Simulation summary

Task: estimate the DFT (r2SCAN) result for MgHf (P-3m1, No. 164).
Answer: mean Bader basin volume (Mg) 16.4 Å³ and mean Bader basin volume (Hf) 28.8 Å³

Task: estimate the DFT (r2SCAN) result for La2RuCu (P21/m).
Answer: mean Bader basin volume (La) 24.3 Å³, mean Bader basin volume (Ru) 26.5 Å³ and mean Bader basin volume (Cu) 21.6 Å³

Q: What does r²SCAN+rVV10 give for CsInAl2Cl8 (R-3, No. 148)?
A: The mean Bader basin volume (Cs) is 37.3 Å³, the mean Bader basin volume (In) is 32.2 Å³, the mean Bader basin volume (Al) is 4.5 Å³ and the mean Bader basin volume (Cl) is 35.1 Å³.

Task: estimate the DFT (r2SCAN) result for WMoCr4 (F-43m, No. 216).
Answer: mean Bader basin volume (W) 17.3 Å³, mean Bader basin volume (Mo) 15.4 Å³ and mean Bader basin volume (Cr) 11.2 Å³

Q: What does DFT (r2SCAN) give for Pd8Ge2Bi (C2/m, No. 12)?
A: The mean Bader basin volume (Pd) is 16.5 Å³, the mean Bader basin volume (Ge) is 12.2 Å³ and the mean Bader basin volume (Bi) is 20.7 Å³.

Task: estimate the r²SCAN+rVV10 result for Tl2GeAs2S6 (P-3, No. 147).
Answer: mean Bader basin volume (Tl) 28.8 Å³, mean Bader basin volume (Ge) 11.3 Å³, mean Bader basin volume (As) 18.3 Å³ and mean Bader basin volume (S) 26.0 Å³

Task: estimate the DFT (r2SCAN) result for Rb2KHoF6 (Fm-3m).
Answer: mean Bader basin volume (Rb) 29.5 Å³, mean Bader basin volume (K) 17.6 Å³, mean Bader basin volume (Ho) 12.6 Å³ and mean Bader basin volume (F) 18.5 Å³

Q: What does DFT (r2SCAN) give for Ag2In (Cmcm, No. 63)?
A: The mean Bader basin volume (Ag) is 18.7 Å³ and the mean Bader basin volume (In) is 19.4 Å³.

Q: What does DFT (r2SCAN) give for Zr2Rh5GaB2 (P4/mbm)?
A: The mean Bader basin volume (Zr) is 12.4 Å³, the mean Bader basin volume (Rh) is 16.3 Å³, the mean Bader basin volume (Ga) is 12.5 Å³ and the mean Bader basin volume (B) is 7.8 Å³.

Q: What does r²SCAN+rVV10 give for RbVSe2 (Fddd)?
A: The mean Bader basin volume (Rb) is 29.4 Å³, the mean Bader basin volume (V) is 12.4 Å³ and the mean Bader basin volume (Se) is 39.7 Å³.

Q: What does DFT (r2SCAN) give for Y2CuSb (Amm2, No. 38)?
A: The mean Bader basin volume (Y) is 18.0 Å³, the mean Bader basin volume (Cu) is 26.8 Å³ and the mean Bader basin volume (Sb) is 35.8 Å³.

Task: estimate the DFT (r2SCAN) result for PdAuSe2 (R-3m, No. 166).
Answer: mean Bader basin volume (Pd) 16.2 Å³, mean Bader basin volume (Au) 30.5 Å³ and mean Bader basin volume (Se) 23.0 Å³

Task: estimate the DFT (r2SCAN) result for V3W2Mo3 (Immm).
Answer: mean Bader basin volume (V) 10.7 Å³, mean Bader basin volume (W) 16.9 Å³ and mean Bader basin volume (Mo) 17.4 Å³

Task: estimate the DFT (r2SCAN) result for LaRhS (P-6m2, No. 187).
Answer: mean Bader basin volume (La) 20.1 Å³, mean Bader basin volume (Rh) 19.9 Å³ and mean Bader basin volume (S) 19.6 Å³

Q: What does DFT (r2SCAN) give for BaV2TeO8 (P21/c, No. 14)?
A: The mean Bader basin volume (Ba) is 25.4 Å³, the mean Bader basin volume (V) is 7.3 Å³, the mean Bader basin volume (Te) is 15.6 Å³ and the mean Bader basin volume (O) is 15.7 Å³.

Q: What does DFT (r2SCAN) give for Ba8Ga7 (P213, No. 198)?
A: The mean Bader basin volume (Ba) is 35.9 Å³ and the mean Bader basin volume (Ga) is 37.7 Å³.

Task: estimate the DFT (r2SCAN) result for Ca3Cu7Al2 (R-3m, No. 166).
Answer: mean Bader basin volume (Ca) 13.6 Å³, mean Bader basin volume (Cu) 19.2 Å³ and mean Bader basin volume (Al) 11.3 Å³

Q: What does DFT (r2SCAN) give for La2Au3Zn2 (Cmcm, No. 63)?
A: The mean Bader basin volume (La) is 22.3 Å³, the mean Bader basin volume (Au) is 27.2 Å³ and the mean Bader basin volume (Zn) is 15.9 Å³.

Task: estimate the r²SCAN+U result for SrFeO2Br (C2/m, No. 12).
Answer: mean Bader basin volume (Sr) 18.1 Å³, mean Bader basin volume (Fe) 9.1 Å³, mean Bader basin volume (O) 15.1 Å³ and mean Bader basin volume (Br) 38.2 Å³

Task: estimate the r²SCAN+rVV10 result for Y8BTe4Se3 (R-3m, No. 166).
Answer: mean Bader basin volume (Y) 16.5 Å³, mean Bader basin volume (B) 27.1 Å³, mean Bader basin volume (Te) 39.8 Å³ and mean Bader basin volume (Se) 31.9 Å³

Task: estimate the DFT (r2SCAN) result for CaYPd4 (F-43m, No. 216).
Answer: mean Bader basin volume (Ca) 13.2 Å³, mean Bader basin volume (Y) 16.2 Å³ and mean Bader basin volume (Pd) 20.7 Å³

Task: estimate the r²SCAN+rVV10 result for CeAuBr6 (C2/m, No. 12).
Answer: mean Bader basin volume (Ce) 18.8 Å³, mean Bader basin volume (Au) 21.4 Å³ and mean Bader basin volume (Br) 36.9 Å³

Task: estimate the DFT (r2SCAN) result for Ti3Ag2In3 (Immm).
Answer: mean Bader basin volume (Ti) 13.6 Å³, mean Bader basin volume (Ag) 20.1 Å³ and mean Bader basin volume (In) 22.6 Å³

Q: What does DFT (r2SCAN) give for Pt6AlGe (I-42m, No. 121)?
A: The mean Bader basin volume (Pt) is 17.4 Å³, the mean Bader basin volume (Al) is 5.0 Å³ and the mean Bader basin volume (Ge) is 10.9 Å³.